{"formula": "hexagonal La2O3", "sg": "P-3m1", "case": "N on O's site", "xc": "HSE06", "remark": "the host may rearrange around N_O(+5); N_O(+5) may not be converged; N_O(+4) may not be converged", "transition level above valence band (+5/+4) [eV]": 1.08, "transition level below conduction band (+5/+4) [eV]": 4.23}
{"formula": "monoclinic YScO2(O2)", "sg": "Cm, monoclinic", "case": "carbon atom occupying an oxygen lattice site (C(O)), site 2a at 0.78 0 0.66", "xc": "HSE06", "remark": "further charges may be stable", "transition level above valence band (+2/0) [eV]": 3.17, "transition level below conduction band (+2/0) [eV]": 2.28, "transition level above valence band (0/-1) [eV]": 3.84, "transition level below conduction band (0/-1) [eV]": 1.61, "transition level above valence band (-1/-2) [eV]": 3.99, "transition level below conduction band (-1/-2) [eV]": 1.46}
{"formula": "Ba2Mg3F10", "sg": "C2/m", "case": "O on F's site, site 4i at 0.37 0 0.26", "xc": "r²SCAN with HSE06 band edges", "transition level above valence band (+1/0) [eV]": 1.91, "transition level below conduction band (+1/0) [eV]": 7.58, "transition level above valence band (0/-1) [eV]": 4.38, "transition level below conduction band (0/-1) [eV]": 5.10}
{"formula": "AgBiSCl2", "sg": "Cmcm", "case": "N on S's site", "xc": "HSE06", "transition level above valence band (0/-1) [eV]": 0.41, "transition level below conduction band (0/-1) [eV]": 1.55}
{"formula": "trigonal Na14Cd2O9", "sg": "P-3, trigonal", "case": "cadmium on the sodium site (Cd(Na)), site 6g at 0.04 0.36 0.09", "xc": "HSE06", "transition level above valence band (+1/0) [eV]": 2.79, "transition level below conduction band (+1/0) [eV]": 0.09}
{"formula": "monoclinic Ca5Si2N6", "sg": "C2/m, monoclinic", "case": "silicon-site vacancy (V(Si)), site 4i at 0.33 0 0.43", "xc": "r²SCAN with HSE06 band edges", "transition level above valence band (+2/+1) [eV]": 1.48, "transition level below conduction band (+2/+1) [eV]": 2.24, "transition level above valence band (-3/-4) [eV]": 1.84, "transition level below conduction band (-3/-4) [eV]": 1.89}
{"formula": "21R-silicon carbide", "case": "boron atom occupying a carbon lattice site (B(C)), site 3a at 0 0 0.04", "lab value": "SiC (4H, P63mc): defect level above the valence band 300 meV, or 0.3 eV (for B, acceptor, shallowest level); SiC (6H, P63mc): defect level above the valence band 0.35 eV (for B, acceptor)", "xc": "HSE06", "transition level above valence band (+1/0) [eV]": 0.10, "transition level below conduction band (+1/0) [eV]": 2.63, "transition level above valence band (0/-1) [eV]": 0.91, "transition level below conduction band (0/-1) [eV]": 1.82}
{"formula": "cubic ordered Ga0.75Al0.25Sb", "sg": "P-43m, cubic", "case": "antimony-site vacancy (V(Sb))", "xc": "r²SCAN+rVV10 with HSE06 band edges", "remark": "further charges may be stable", "transition level above valence band (+1/-1) [eV]": 0.27, "transition level below conduction band (+1/-1) [eV]": 0.80, "transition level above valence band (-1/-3) [eV]": 0.60, "transition level below conduction band (-1/-3) [eV]": 0.46}
{"formula": "C7H14N2O4", "sg": "P-1", "case": "H vacancy", "xc": "DD-RSH-CAM", "transition level above valence band (+1/0) [eV]": 2.29, "transition level below conduction band (+1/0) [eV]": 5.95, "transition level above valence band (0/-1) [eV]": 3.80, "transition level below conduction band (0/-1) [eV]": 4.44}
{"formula": "trigonal AlSiO3", "sg": "P-31m, trigonal", "case": "fluorine atom occupying an oxygen lattice site (F(O))", "xc": "r²SCAN with HSE06 band edges", "transition level above valence band (+1/0) [eV]": 4.26, "transition level below conduction band (+1/0) [eV]": 2.55, "transition level above valence band (0/-1) [eV]": 4.97, "transition level below conduction band (0/-1) [eV]": 1.84}
{"formula": "MgCdTeSe", "sg": "R3m", "case": "Cd vacancy", "xc": "r²SCAN+rVV10 with HSE06 band edges", "remark": "further charges may be stable", "transition level above valence band (-1/-2) [eV]": 1.07, "transition level below conduction band (-1/-2) [eV]": 0.76}
{"formula": "monoclinic YSc5N6", "sg": "C2/m, monoclinic", "case": "zirconium atom occupying an yttrium lattice site (Zr(Y))", "xc": "r²SCAN with HSE06 band edges", "remark": "further charges may be stable; Its formation energy is below zero at every Fermi level, so either the crystal takes up this defect in bulk, or a competing phase that would limit it isn't listed", "transition level above valence band (+1/0) [eV]": 0.95, "transition level below conduction band (+1/0) [eV]": 0.00}